Calculated properties

| Formula | Symmetry | Case | Functional | Remark | Result |
|---|---|---|---|---|---|
| Hf3S2SeTe3 | No. 146 | (0001) in-plane biaxial strain of -3%, no out-of-plane cell relaxation | r2SCAN+D3(BJ) | - | average distance from each atom to its closest neighbor 2.641 Å; shortest bond length from Hf to its first coordination sphere 2.515 Å; longest Hf–neighbour distance in the first coordination sphere 2.868 Å |
| PtCu2Al | I-4m2 | on the lattice of PtNi2Al | DFT (PBEsol) | - | average distance from each atom to its closest neighbor 2.568 Å; avg. NN distance at the Cu site (12 neighbors) 2.589 Å |
| Ca2N2H | C2/c | on the lattice of Ba2N2H | DFT (r2SCAN) | - | average distance from each atom to its closest neighbor 1.994 Å; avg. NN distance at the Ca site (8 neighbors) 2.800 Å |
| Co2MnSn | No. 225 | +3.38% [110]/[001] shear strain | DFT (r2SCAN) | - | average distance from each atom to its closest neighbor 2.532 Å; shortest bond length from Co to its first coordination sphere 2.527 Å; longest Co–neighbour distance in the first coordination sphere 2.627 Å |
| Sn4S3Te | C2/m | on the lattice of Pb4S3Te | DFT (r2SCAN) | - | average distance from each atom to its closest neighbor 2.881 Å; avg. NN distance at the Sn site (6 neighbors) 3.062 Å |
| Co2HfSi2 | I4/mmm | +3.6% shear strain between [100] and [001] | DFT (r2SCAN) | - | average distance from each atom to its closest neighbor 2.327 Å; shortest bond length from Hf to its first coordination sphere 2.827 Å; longest Hf–neighbour distance in the first coordination sphere 3.080 Å |
| CuSiSr | No. 129 | same cell size and shape as SrIrSi | DFT (r2SCAN) | - | average distance from each atom to its closest neighbor 2.656 Å; avg. NN distance at the Cu site (4 neighbors) 2.389 Å |
| GaN2Sc | No. 10 | same cell size and shape as ScAlN2 | DFT (r2SCAN) | - | average distance from each atom to its closest neighbor 2.107 Å; avg. NN distance at the Ga site (6 neighbors) 2.121 Å |
| Cd3O4Zn | No. 65 | - | DFT (r2SCAN) | doubtful | average distance from each atom to its closest neighbor 2.227 Å |
| Mg3O5Zn2 | No. 139 | +5.4% [001]/[100] shear strain | DFT (r2SCAN) | - | average distance from each atom to its closest neighbor 2.098 Å; shortest bond length from O to its first coordination sphere 2.081 Å; longest O–neighbour distance in the first coordination sphere 2.159 Å |
| AgS2Sc | No. 164 | same cell size and shape as ScAgSe2 | DFT (r2SCAN) | - | average distance from each atom to its closest neighbor 2.737 Å; avg. NN distance at the S site (6 neighbors) 2.800 Å |
| CaCuSr2 | No. 99 | same cell size and shape as Sr2CaAu | DFT (r2SCAN) | - | average distance from each atom to its closest neighbor 3.366 Å; avg. NN distance at the Cu site (8 neighbors) 3.233 Å |
| Sr2AlNbO6 | Fm-3m | +2% biaxial strain in the (001) plane, other dimensions held | DFT (r2SCAN) | - | average distance from each atom to its closest neighbor 2.113 Å; shortest bond length from O to its first coordination sphere 1.907 Å; longest O–neighbour distance in the first coordination sphere 2.009 Å |
| monoclinic indium digermanate | - | (001) in-plane biaxial strain of +1.5%, no out-of-plane cell relaxation | DFT (r2SCAN) | - | average distance from each atom to its closest neighbor 1.826 Å; shortest bond length from In to its first coordination sphere 2.153 Å |
| K2O2Sr | No. 164 | - | DFT (PBEsol) | - | average distance from each atom to its closest neighbor 2.546 Å; unit cell dimension a 3.787 Å; avg. NN distance at the K site (7 neighbors) 3.110 Å |
| MgRh5 | P-62m | +2% biaxial strain in the (0001) plane, other dimensions held | DFT (r2SCAN) | - | average distance from each atom to its closest neighbor 2.705 Å; shortest bond length from Rh to its first coordination sphere 2.695 Å; longest Rh–neighbour distance in the first coordination sphere 2.901 Å |
| AgTiZr2 | No. 123 | same cell size and shape as Zr2TiCu | DFT (PBEsol) | - | average distance from each atom to its closest neighbor 2.889 Å; avg. NN distance at the Ag site (12 neighbors) 2.972 Å |
| GeO3Sn | No. 160 | same cell size and shape as ZnGeO3 | DFT (r2SCAN) | - | average distance from each atom to its closest neighbor 1.910 Å; avg. NN distance at the Sn site (3 neighbors) 2.391 Å |
| CoGe2 | Cmce | +1.5% biaxial strain in the (001) plane, other dimensions held | DFT (r2SCAN) | - | average distance from each atom to its closest neighbor 2.469 Å; shortest bond length from Ge to its first coordination sphere 2.466 Å; longest Ge–neighbour distance in the first coordination sphere 3.022 Å |
| Ga2AlP3 | C222 | on the lattice of Ga2AlAs3 | DFT (r2SCAN) | - | average distance from each atom to its closest neighbor 2.454 Å; avg. NN distance at the P site (4 neighbors) 2.456 Å |
| BaCa2OP2Sr | No. 107 | [001] axis strained by +1%, remaining dimensions unchanged | hybrid DFT (HSE06) | - | average distance from each atom to its closest neighbor 2.675 Å; shortest bond length from P to its first coordination sphere 3.101 Å; longest P–neighbour distance in the first coordination sphere 3.418 Å |
| CrF6Sb | No. 148 | +4.5% [1-100]/[0001] shear strain | hybrid DFT (HSE06) | - | average distance from each atom to its closest neighbor 1.947 Å; shortest bond length from Sb to its first coordination sphere 2.180 Å; longest Sb–neighbour distance in the first coordination sphere 2.215 Å |
| L10-ordered IrMn | - | [001] axis strained by +2.25%, remaining dimensions unchanged | DFT (r2SCAN) | - | average distance from each atom to its closest neighbor 2.677 Å; shortest bond length from Mn to its first coordination sphere 2.677 Å; longest Mn–neighbour distance in the first coordination sphere 2.762 Å |
| Sr2AuBiO6 | C2/m | +1.6% biaxial strain in the (010) plane, other dimensions held | DFT (r2SCAN) | - | average distance from each atom to its closest neighbor 2.111 Å; shortest bond length from Bi to its first coordination sphere 2.049 Å; longest Bi–neighbour distance in the first coordination sphere 2.176 Å |